Calculated properties

Calculations on LaGaTeS (space group Pm, monoclinic) with r²SCAN yield a ΔEf of -1.40 eV per atom.
With r²SCAN+SOC, we obtain for MgAuCu2 (space group I4/mmm) a ΔEf of -0.22 eV per atom.
With HSE, we obtain for YAP (yttrium orthoaluminate) a ΔEf of -3.48 eV per atom. In the lab, YAlO3 (Pnma) shows a formation enthalpy of -1813.4 kJ/mol (perovskite, 298 K).
With PET-OMAD-S (machine-learned potential), we obtain for Sc3IrRh2Sn3 (space group P-62m, hexagonal) a ΔEf of -0.87 eV per atom.
With BEEF-vdW, we obtain for VMoSi (space group P-62m, hexagonal) a ΔEf of -0.37 eV per atom.
Calculations on HfRh6Al5 (space group Cmmm, orthorhombic) with HSE (remark: doubtful: it includes the strain energy of another functional's geometry) yield a ΔEf of -1.30 eV per atom.
With BLYP, we obtain for Ti5WZn2 (space group I4/mmm, tetragonal) (remark: doubtful: it includes the strain energy of another functional's geometry) a ΔEf of -0.11 eV per atom.
Calculations on MoInO4 (space group C2/c, monoclinic) with r²SCAN yield a ΔEf of -1.95 eV per atom.
Calculations on ScAgHfSe4 (space group Imma) with BLYP yield a ΔEf of -1.34 eV per atom.
Calculations on Sr4Sn4O11 (space group Pm, monoclinic) with MACE-MPA-0 (machine-learned potential) yield a ΔEf of -2.28 eV per atom.
With MACE-MPA-0 (machine-learned potential), we obtain for Ti4SiBi2 (space group I4/mcm, tetragonal) a ΔEf of -0.46 eV per atom.
With HSE, we obtain for Sr5Se4Te (space group I4/m) a ΔEf of -2.19 eV per atom.
Calculations on Hf2PtNiSi2 (space group R3m) with r²SCAN yield a ΔEf of -0.95 eV per atom.
Calculations on Mg2RhSi (space group P63/mmc, hexagonal) with r²SCAN yield a ΔEf of -0.59 eV per atom.
With GGA-PBEsol, we obtain for Zr2S3 (space group R-3) a ΔEf of -1.69 eV per atom.
With GGA-PBEsol, we obtain for Ir4Zn5 (space group I4/mmm, tetragonal) a ΔEf of -0.11 eV per atom.